formula & symmetry & system & functional & remark & log10 of the vacancies per host atom needed to trap half of the Br (100 °C) & log10 of the vacancies per host atom needed to trap half of the Br (400 °C) & log10 of the vacancies per host atom needed to trap half of the Br (800 °C) \\
\hline
Cu & Fm-3m & Br trapped at a vacancy & r2SCAN+rVV10 on rescaled r2SCAN geometries & not checked against measurements; the small cell strains the interstitial, raising its energy & -63.7 & -34.9 & -21.5 \\